Crystal	Symmetry	Method	Result	experimental value
ScFe6In6	Immm	r2SCAN	Sc 3d PDOS at EF (states/eV/Sc atom) 0.88; Fe 3d PDOS at EF (states/eV/Fe atom) 0.79; In 5s PDOS at EF (states/eV/In atom) 0.034; In 5p PDOS at EF (states/eV/In atom) 0.24	-
thallium silver iron fluoride (Tl2AgFeF6)	R-3, #148	HSE06	calculated direct gap Eg^dir 3.60 eV; calculated Eg^SOC 3.54 eV	-
lithium barium lutetium oxide (LiBaLuO3)	Cmcm, #63	r2SCAN shifted to the HSE06 gap	RI (long-wavelength limit) 1.91; high-frequency dielectric constant 3.64; index of refraction n for 589 nm light 1.94; long-wavelength birefringence 0.040; Δn at 589 nm 0.044; Abbe value 44	-
Sr2GaZrS5	Cmc21	r2SCAN	Sr 4d PDOS at EF (states/eV/Sr atom) 0.058; Ga 4s PDOS at EF (states/eV/Ga atom) 0.23; Ga 4p PDOS at EF (states/eV/Ga atom) 0.10; Zr 4d PDOS at EF (states/eV/Zr atom) 1.06; S 3p PDOS at EF (states/eV/S atom) 0.059	-
double perovskite Ca2CoO6W	-	HSE06	largest sphere-integrated Co moment magnitude 2.63 μB	-
lanthanum telluride (La2Te3)	R-3c, #167	r2SCAN+rVV10	ΔEf -1.75 eV per atom	La2Te3 (I-43d): formation enthalpy -187.5 kcal/mol (298 K)
intermetallic TiTaCr	Imma, #74	r2SCAN	Drude plasma energy ħΩ_p 3.45 eV; rms electron group velocity at EF 2.46 ×10⁵ m/s; product of electrical resistivity ρ and carrier mean free path λ 11.6 ×10⁻¹⁶ Ω m²; min. plasma freq. 2.76 eV; largest intraband plasma frequency 3.90 eV; best-axis ρλ 9.23 ×10⁻¹⁶ Ω m²	-
intermetallic Ba2RhAgIn6	P-3m1, #164	r2SCAN	5s-projected electron count per In site in the occupied bands 1.3; band center ε_5s − EF of occupied In states -5.29 eV; 5p-projected electron count per In site in the occupied bands 2.2; band center ε_5p − EF of occupied In states -2.30 eV	-
strontium cadmium chloride (SrCd2Cl6)	P-31m, #162	r2SCAN+rVV10	first-neighbor distance r(Cd–Cl) 2.62 Å; first-neighbor distance r(Sr–Cl) 2.90 Å	-
intermetallic Fe2Co3Pt3	Pmmm, #47	r2SCAN	3d-projected electron count per Fe site in the occupied bands 6.5; band center ε_3d − EF of occupied Fe states -3.50 eV; 3d-projected electron count per Co site in the occupied bands 7.7; band center ε_3d − EF of occupied Co states -2.56 eV; 5d-projected electron count per Pt site in the occupied bands 9.1; band center ε_5d − EF of occupied Pt states -3.83 eV	-
CrFeRh2	Pmmm	r2SCAN	free-carrier plasma energy without interband screening 3.94 eV; lowest plasmon energy 10.40 eV; localized surface plasmon resonance quality factor −ε1/ε2 at 633 nm 0.16; solar absorptance of an opaque sample 33 %; visible transmittance T_vis at a film thickness of 10 nm 11 %; spectral width of the hyperbolic regime 0.00 eV	-
indium chromium iodide (InCrI6)	C2, #5	r2SCAN+U+rVV10	energy above the convex hull 7 meV/atom; theoretical density 5.21 g/cc; DFT+SOC formation energy -0.573 eV per atom	-
CrGdOS2	C2/m, #12	r2SCAN	conduction-band effective mass along c 0.79 m₀; me*[010] 5.6 m₀	-
silver copper fluoride (Ag5Cu3F12)	P-62m, #189	r2SCAN+U	electronic DOS at the Fermi energy 0.28 per eV per atom	-
As2Ba3Cr2O5Sc2	I4/mmm, #139	r2SCAN	magnetic moment per atom 0.00 μ_B/atom	-
La5PtCu2	I4/mcm	r2SCAN	ΔEf -0.38 eV per atom	-
O4SiV2	Pnma, #62	r2SCAN+U	m*_DOS (electrons) 0.50 m₀; Nc at 300 K 8.8e+18 cm^-3; energy of the next same-spin conduction band above the lowest conduction band 0.95 eV; hole effective mass mh* 12 m₀; m*_DOS,h 8.8 m₀; effective density of states at the valence band edge at 300 K 6.5e+20 cm^-3	-
BiO2SY	P3m1, #156	r2SCAN shifted to the HSE06 gap with spin–orbit coupling	optical absorption edge at 1 μm⁻¹ (direct transitions only) 2.95 eV; calculated absorption onset relative to the band gap 0.39 eV; optical absorption edge at 10 μm⁻¹ (direct transitions only) 3.05 eV; optical absorption coefficient for vertical transitions at a wavelength of 589 nm 0.00 per μm; limiting efficiency of a 0.5-micrometre-thick solar cell based on the direct absorption spectrum 4.4 %	-
calcium yttrium telluride (Ca5YTe6)	C2/m, #12	r2SCAN+rVV10	average partial charge on calcium by Bader partitioning 1.44 e; average partial charge on yttrium by Bader partitioning 1.79 e; average partial charge on tellurium by Bader partitioning -1.50 e	-
intermetallic TiVCrMn	P4mm, #99	r2SCAN	C11 197 GPa; C12 8.0 GPa; C13 40.8 GPa; C33 172 GPa; C44 58.0 GPa; C66 43.2 GPa	-
Heusler Co2SiTi	-	r2SCAN	Drude plasma energy ħΩ_p 2.99 eV; rms electron group velocity at EF 4.48 ×10⁵ m/s; product of electrical resistivity ρ and carrier mean free path λ 25.0 ×10⁻¹⁶ Ω m²; transport spin polarisation 100 %	-
potassium mercury fluoride (KHgF4)	I4/mcm, #140	r2SCAN shifted to the HSE06 gap	RI (long-wavelength limit) 1.67; high-frequency dielectric constant 2.80; index of refraction n for 589 nm light 1.75; long-wavelength birefringence 0.091; Δn at 589 nm 0.135; optical absorption edge at 1 μm⁻¹ (direct transitions only) 2.39 eV	-
shandite Ni3S2Sn2	-	r2SCAN	3d-projected electron count per Ni site in the occupied bands 8.9; band center ε_3d − EF of occupied Ni states -2.20 eV; 5s-projected electron count per Sn site in the occupied bands 1.7; band center ε_5s − EF of occupied Sn states -7.39 eV; 5p-projected electron count per Sn site in the occupied bands 2.4; band center ε_5p − EF of occupied Sn states -3.91 eV	-
intermetallic ZrNb2Ir	F-43m, #216	r2SCAN	free-carrier plasma energy without interband screening 4.97 eV; lowest plasmon energy 14.13 eV; localized surface plasmon resonance quality factor −ε1/ε2 at 633 nm 0.14; solar absorptance of an opaque sample 33 %; visible transmittance T_vis at a film thickness of 10 nm 13 %; average interband contribution to Im(ε) in the 800–2500 nm range 65	-
ytterbium nickel arsenide (YbNi4As2)	P4_2/mnm, #136	r2SCAN	elastic shear modulus 67.1 GPa; Young's modulus 175 GPa; Poisson ratio 0.31; theoretical density 9.63 g/cc; inverse volume compressibility 150 GPa; elastic anisotropy (universal index) 0.29	-
intermetallic Ba2PdPt3Zn4	P-4m2, #115	r2SCAN	average volume per atom 20.7 Å^3/atom	-
intermetallic Sr8AgBi5	I-4, #82	r2SCAN+rVV10	4d-projected electron count per Ag site in the occupied bands 10; occupied Ag 4d band center relative to the valence band maximum -4.47 eV; 6s-projected electron count per Bi site in the occupied bands 1.8; occupied Bi 6s band center relative to the valence band maximum -9.72 eV; 6p-projected electron count per Bi site in the occupied bands 4.9; occupied Bi 6p band center relative to the valence band maximum -1.13 eV	-
intermetallic Tb2Ni2Sn	P4/mbm, #127	r2SCAN	volume-normalized absorption cross section of a small nanosphere in water (400–700 nm) 16 μm²/μm³; volume-normalized absorption cross section of a small nanosphere in water (700–1350 nm) 5.2 μm²/μm³	-
C11H12ClFN2O2	P-1	r2SCAN+rVV10	C44 5.3 GPa; C55 10.2 GPa; C66 6.6 GPa; C14 -0.3 GPa; C15 -1.1 GPa; C16 1.4 GPa	-
thallium lead manganese chloride (Tl3PbMn2Cl9)	P-3m1, #164	r2SCAN+U+rVV10	first-neighbor distance r(Mn–Cl) 2.45 Å; first-neighbor distance r(Pb–Cl) 2.81 Å; first-neighbor distance r(Tl–Cl) 3.29 Å	-
Nd5Pm3N8	R-3m	r2SCAN	energy separation between the two highest valence bands 0.00 eV	-
hafnium boride (HfB)	Cmcm, #63	r2SCAN	reflection dip wavelength λ_dip 420 nm; reflectivity at the dip 33 %	-